Simulation summary

Compound; Case; Functional; Remark; Bond dissociation energy at 0 K [eV]
gas-phase dissociation GaMe2(OSiMe3) → GaMe2 + OSiMe3; -; PBE0-D3(BJ)//ωB97X-D3(BJ); not checked against measurements; 4.67
splitting of a free TiHF molecule into neutral TiH and F fragments; -; PBE0-D3(BJ)//ωB97X-D3(BJ); not checked against measurements; 6.16
the gas-phase dissociation BCl(NMe2)2 → B(NMe2)2 + Cl; -; B2GP-PLYP-D3(BJ)//ωB97X-D3(BJ); not checked against measurements; 5.16
gas-phase dissociation SiMe2F(NHSiMe3) → SiMeF(NHSiMe3) + CH3; -; ωB97M-V//ωB97X-D3(BJ); not checked against measurements; 4.16
splitting of a free ScCl₂I molecule into neutral ScClI and Cl fragments; -; CCSD(T)//ωB97X-D3(BJ); not checked against measurements; 5.35
splitting of a free RuOBr₂ molecule into neutral RuBr₂ and O fragments; -; CCSD(T)//ωB97X-D3(BJ); "not checked against measurements; some of this molecule's thresholds have a large triples correction; a ground state's spin is unsure; spin-contaminated"; 4.45
Ge(SiH₃) + SiH₃ dissociation channel of the isolated Ge(SiH₃)₂ molecule; -; r2SCAN-D4//ωB97X-D3(BJ); not checked against measurements; 2.37
the gas-phase dissociation α-terpinene → C10H15 (SMILES C[C](C)C1=CC=C(C)CC1) + H; parent molecule: 1-isopropyl-4-methyl-1,3-cyclohexadiene; PBE0-D3(BJ)//ωB97X-D3(BJ); not checked against measurements; 3.03
gas-phase dissociation Sn(iPr) → Sn + iPr; -; CCSD(T)//ωB97X-D3(BJ); "not checked against measurements; an atom's spin-orbit lowering may be too small"; 1.89
the gas-phase dissociation TaOCl3 → TaOCl2 + Cl; -; B2GP-PLYP-D3(BJ)//ωB97X-D3(BJ); not checked against measurements; 4.93
splitting of a free PHCl molecule into neutral PCl and H fragments; -; B2GP-PLYP-D3(BJ)//ωB97X-D3(BJ); not checked against measurements; 2.96
Si + Cl dissociation channel of the isolated SiCl molecule; -; PBE0-D3(BJ)//ωB97X-D3(BJ); not checked against measurements; 4.42
gas-phase dissociation Nb(O)Me → NbMe + O; -; PBE0-D3(BJ)//ωB97X-D3(BJ); not checked against measurements; 7.35
Fe(CO)₂(PH₃) + CO dissociation channel of the isolated Fe(CO)₃(PH₃) molecule; -; r2SCAN-D4//ωB97X-D3(BJ); "not checked against measurements; a ground state's spin is unsure"; 1.79
splitting of a free TeO₂Cl₂ molecule into neutral TeOCl₂ and O fragments; -; ωB97M-V//ωB97X-D3(BJ); not checked against measurements; 1.90
Au + F dissociation channel of the isolated AuF molecule; -; B2GP-PLYP-D3(BJ)//ωB97X-D3(BJ); not checked against measurements; 2.91
gas-phase dissociation GeMe(OMe)3 → Ge(OMe)3 + CH3; -; ωB97M-V//ωB97X-D3(BJ); not checked against measurements; 3.45
FeF(CO)₂ + CO dissociation channel of the isolated FeF(CO)₃ molecule; -; ωB97M-V//ωB97X-D3(BJ); "not checked against measurements; a ground state's spin is unsure"; 0.71
the gas-phase dissociation n-C4H10 → nPr + CH3; parent molecule: butane; ωB97M-V//ωB97X-D3(BJ); not checked against measurements; 3.77
splitting of a free SiOFBr molecule into neutral SiFBr and O fragments; -; CCSD(T)//ωB97X-D3(BJ); not checked against measurements; 5.41
SiF₂ + NCO dissociation channel of the isolated SiF₂(NCO) molecule; -; PBE0-D3(BJ)//ωB97X-D3(BJ); not checked against measurements; 3.13
gas-phase dissociation ZrCpF2 → ZrF2 + Cp; -; r2SCAN-D4//ωB97X-D3(BJ); "not checked against measurements; a ground state's spin is unsure"; 4.47
splitting of a free SiHF₂ molecule into neutral SiF₂ and H fragments; -; CCSD(T)//ωB97X-D3(BJ); not checked against measurements; 1.73
splitting of a free SnH₂Br₂ molecule into neutral SnH₂Br and Br fragments; -; ωB97M-V//ωB97X-D3(BJ); not checked against measurements; 3.24